formula & symmetry & system & functional & remark & formation energy [eV] \\
\hline
Ga4Al4Se7S & P3m1 & neutral Se-on-Ga antisite (site 1 of 4), 48-atom cell, from the pure elements & HSE06+D3(BJ) & doubtful: it includes the strain energy of another functional's geometry & 2.72 \\
Ni9Ge2As & P4/mmm & neutral Ge-on-Ni antisite (site 4 of 4), 48-atom cell, from the pure elements & HSE06 hybrid DFT & doubtful: it includes the strain energy of another functional's geometry & 0.81 \\
YPt3P & Pm & neutral Pt vacancy (12-fold site), 30-atom cell, from the pure elements & DFT (PBEsol) & - & 1.89 \\
Al2GdSi2 & P-3m1 & neutral Si on the Al site, 30-atom supercell, referenced to the pure elements & MACE-MPA-0 (machine-learned potential) & - & 0.70 \\
AlPdV6 & Pm-3 & neutral vacancy on the Pd sublattice, 32-atom supercell, referenced to the pure elements & r2SCAN meta-GGA & - & 3.83 \\
Ba2Ag3ZnAl4 & P-4m2 & neutral Zn vacancy, 40-atom cell, from the pure elements & MS-PBEl & doubtful: it includes the strain energy of another functional's geometry & 1.07 \\
Tl5Te3 & I4/mcm & neutral Tl on the Te site (8-fold site), supercell of 32 atoms, under thallium-rich conditions & DFT-LDA & doubtful: it includes the strain energy of another functional's geometry & -0.05 \\
Cu5AgPd2 & I4/mmm & neutral vacancy on the Ag sublattice, 32-atom supercell, referenced to the pure elements & OFR2 & doubtful: it includes the strain energy of another functional's geometry & 1.15 \\
MoLuRa2O6 & Fm-3m & neutral Lu on the Ra site, 40-atom supercell, referenced to the pure elements & PET-MAD-S 1.6 (machine-learned potential) & - & 1.96 \\
Ga2CaAs2O7 & R32 & neutral vacancy on the O sublattice (2-fold site), 36-atom supercell, referenced to the pure elements & BEEF-vdW & doubtful: it includes the strain energy of another functional's geometry & 2.75 \\
InBiTe3 & P-1 & neutral vacancy on the Bi sublattice, 30-atom supercell, referenced to the pure elements & HSE06+D3(BJ) & doubtful: it includes the strain energy of another functional's geometry & 1.71 \\
Hg5Mg2Te7 & Cm & neutral vacancy on the Te sublattice (site 1 of 7), 42-atom supercell, referenced to the pure elements & DFT (PBEsol) & - & 2.36 \\
Cu5Zn6 & Immm & neutral Zn vacancy (11-fold site), 33-atom cell, Cu-rich & r2SCAN meta-GGA & doubtful & 1.33 \\
GaNb2C & R3m & neutral vacancy on the C sublattice, 28-atom supercell, referenced to the pure elements & DFT (PBEsol) & - & 2.69 \\
ordered Ga0.625Al0.375P & Cm & neutral vacancy on the P sublattice (site 5 of 8), 32-atom supercell, referenced to the pure elements & r²SCAN+D3(BJ) & - & 3.71 \\
La3Pd & Cmcm & neutral La vacancy (15-fold site), 24-atom cell, Pd-rich & optB88-vdW & doubtful: it includes the strain energy of another functional's geometry & 1.54 \\
Zn11NiY & P-1 & neutral vacancy on the Zn sublattice (next to 10 Zn), 26-atom supercell, referenced to the pure elements & DFT (PBEsol) & - & 0.84 \\
ordered CaMg1.5Zn0.5 & P6_3/mmc & neutral interstitial N atom, 36-atom supercell, referenced to the pure elements & DFT (PBEsol) & - & -1.05 \\
Hf4BaS8 & R-3m & neutral interstitial Ar atom, 26-atom supercell, referenced to the pure elements & r2SCAN meta-GGA & - & 0.46 \\
Al5NAs4 & Cm & neutral F interstitial, 30-atom cell, from the pure elements & SevenNet-l3i5 (machine-learned potential) & - & -4.18 \\
GaYF6 & Fm-3m & neutral vacancy on the Ga sublattice, 32-atom supercell, referenced to the pure elements & SevenNet-l3i5 (machine-learned potential) & - & 14.14 \\
Al2InNiIr2Ti3 & Amm2 & neutral vacancy on the Ti sublattice (site 1 of 2), 27-atom supercell, referenced to the pure elements & OFR2 & doubtful: it includes the strain energy of another functional's geometry & 3.28 \\
Ta2NbWRu2 & Cmmm & neutral Ta vacancy, 24-atom cell, from the pure elements & AM05 & doubtful: it includes the strain energy of another functional's geometry & 3.09 \\
WTiB2 & Amm2 & neutral vacancy on the W sublattice, 28-atom supercell, referenced to the pure elements & SevenNet-0 (machine-learned potential) & - & 2.48 \\